Calculated properties

Mg3Ga4Se6S3 [P-3m1, trigonal] by r2SCAN+rVV10 → average electron effective mass 0.18 mₑ
GeSi5P4 [Imm2] by r2SCAN → average electron effective mass 0.33 mₑ
LaI5 [P2_1/m, monoclinic] by r2SCAN+rVV10 → average electron effective mass 1.46 mₑ
SiPCl [R3m, rhombohedral] by r2SCAN+rVV10 → average electron effective mass 0.33 mₑ
Mg5SiSb2 [R-3m, rhombohedral] by r2SCAN+rVV10 → average electron effective mass 0.31 mₑ
CdGeTeO6 [P312, trigonal] by r2SCAN → average electron effective mass 0.30 mₑ
PbSnS2 [Pmc2_1, orthorhombic] by r2SCAN+rVV10 → average electron effective mass 0.24 mₑ
SbAsO4 [P2_1/m, monoclinic] by r2SCAN → average electron effective mass 0.94 mₑ